Calculated properties

Q: What does r²SCAN+rVV10 give for intermetallic Ca₈PdAu₅Zn₂ (Fmm2)?
A: The density of states within about 0.4 eV of the Fermi level is 0.526 states/eV per atom and the energy of mixing from Ca4Au3Zn and Ca4Pd3Zn in the Pmm2 structure is -0.732 meV/atom.